At the GGA-PBE level, WMoN2 (Pmm2) (remark: without LO-TO splitting) shows an ω_max(Γ) of 566 1/cm.